Within DFT-r2SCAN, HfLaN2 (R-3m, rhombohedral) is found to have a modulus of elasticity in shear of 125 GPa and a Young modulus of 309 GPa.
Bi3SbSe3 (P21/m, monoclinic) was studied in Meep, on r²SCAN+rVV10 with the gap of HSE06, where its WGP ER (λ = 248 nm) equals 20.6 dB and its WGP transmission T (λ = 248 nm) equals 50 %.
The (100) surface plane of ordered Sn0.5Ge0.5Sb0.5P0.5 (P4mm, tetragonal) was studied in r²SCAN+rVV10, where its surface energy σ equals 0.65 J m-2.
LiMgAgZnAs2 (P-4m2) was studied in DFT-r2SCAN, where its magnetic moment equals 0.00 μ_B/atom.